Crystal & System & Theory & Remark & Result \\
\hline
Mn–Mo pair (neutral atoms, isolated) & lowest electronic state found, head-on collision, vs. center-of-mass energy & scalar-relativistic r2SCAN & not checked against measurements & classical turning point at 1000 eV 0.593 Å; classical turning point at 3000 eV 0.4119 Å \\
single Sb-for-Ru substitution 1.3 Å under the terminating Al plane of RuAl(100) & - & BEEF-vdW on rescaled rev-vdW-DF2 geometries & the same calculation in rev-vdW-DF2 missed its lab check on pure metals; metastable, as the impurity lies over 1 eV lower away from the site & Sb-on-Ru defect formation energy E_f (chemical potentials: gas-phase SbH3 − 3/2 H2 for Sb, elemental solid for Ru) 1.56 eV; segregation energy relative to the equivalent site 4.3 Å below the surface (negative if this site is favored) 1.23 eV \\
low-density a-InGaZnO4 (ρ = 5.24 g/cm³) & O atom (bonded to 1 In, 2 Ga and 1 Zn; to 1 In, 1 Ga and 2 Zn without the defect; 3.51 Å from the defect) at interstitial H (charge -1; as a hydroxyl; nearest metals In at 2.6 Å, Zn at 2.6 Å, Ga at 3.0 Å, Ga at 3.0 Å and Ga at 3.1 Å) & r²SCAN & not checked against measurements; a learned potential made the glass; metals trap two of the electrons, and in HSE06 such forms are almost never as stable as charge +1; without the cell's charged background, about 0.2 eV higher per unit of positive charge; with the core hole its sign may differ & initial-state O 1s core-level shift (CLS) from the mean O binding energy in the defect-free film -0.56 eV; initial-state O 1s core-level shift (CLS) from the same atom's binding energy in the pristine structure -0.12 eV \\
F atom elimination from IrF3Cl upon gas-phase electron capture to leave the IrF2Cl⁻ anion & - & ωB97M-V//ωB97X-D3(BJ) & not checked against measurements; a ground state's spin is unsure & thermodynamic energy threshold E_thr at 0 K 0.17 eV \\
the gas-phase reaction AsH2(tBu) + H2O → AsH2(OH) + isobutane & - & ωB97M-V//PBE0-D3(BJ) & not checked against measurements; the barrier from the reactants' complex may be much higher & H_TS − ΣH(separated reactants) at 298 K, one step 265.6 kJ/mol; G_TS − ΣG(separated reactants) at 298 K and 1 bar, one step 308 kJ/mol; G_TS − ΣG(separated reactants) at 500 K and 1 bar, one step 339 kJ/mol; G_TS − ΣG(separated reactants) at 700 K and 1 bar, one step 369 kJ/mol \\
the reaction cyclo[C(CHCH2)CHCHCHCHCH]* → cyclo[C(CHCH)CHCHCHCHCH]* + H* on Ru(10-11) & - & RPBE//rev-vdW-DF2 & not checked against measurements & surface reaction energy ΔE, each adsorbate in its own cell -0.16 eV \\
a-SiO2 with an OH site density of 4.1 sites/nm² & reaction O-H* + Ru(chd)(CO)3 → O-Ru(CO)3(chd·H)* (Ru(chd)(CO)3 = tricarbonyl(1,3-cyclohexadiene)ruthenium), simulation cell cross-section 1.45 nm² & rev-vdW-DF2//r2SCAN+rVV10 & r2SCAN+rVV10 missed its lab check on barriers; an approximate top, which may be no true saddle; one patch of a glass that a learned potential made; the slab has a lower form & activation barrier from the adsorbed state 0.77 eV; E_TS relative to the separated reactants -0.04 eV \\
4H-SiC & Co_Si, h configuration on the Si sublattice, M(q = 0) = 1 μ_B, M(q = -1) = 2 μ_B, with the q = -1 state metastable & HSE & - & (0/-) defect level above the top of the valence band 1.28 eV; (0/-) defect level below the bottom of the conduction band 1.86 eV \\
gas-phase reaction WO2Cl2 → WO2Cl + Cl & - & a collision-limit estimate on ωB97M(2)//PBE0-D3(BJ) with Lindemann falloff & not checked against measurements & log10(k_max / s⁻¹) at 300 °C in 100 Pa N2, with k_max an upper bound on the rate constant -24.3 \\
(CH3)3CNH2* on tetragonal MoSi2(110) (Mo/Si termination) & - & rev-vdW-DF2 & - & minimum bond length from adsorbed-species nitrogen to surface molybdenum 2.38 Å; d_max(C-C) within the adsorbate 1.54 Å; adsorbate C–N bond length 1.51 Å \\
tetragonal (P42/nmc) ZrO2 with La on 6.25% of the cation sites, Gd on 6.25% of the cation sites and compensating vacancies on 3.12% of the O sites & stress-free, one quasi-random Zr28La2Gd2O62 cell & HSE & not checked against measurements & average ion-clamped dielectric constant ε_∞ 4.63 \\
the reaction SiFI3* → SiI3* + F* on Ni/Si-terminated NiSi(111) & - & harmonic transition-state theory on RPBE//rev-vdW-DF2 & the path may rise further; only an estimate, as no saddle converged; further bonds break past the saddle; the reactant is unbound in this method, so this means little & log₁₀ of the forward rate constant k_f (s⁻¹) at 200 °C 6.7; log₁₀ of the forward rate constant k_f (s⁻¹) at 300 °C 7.7; log₁₀ of the forward rate constant k_f (s⁻¹) at 400 °C 8.4 \\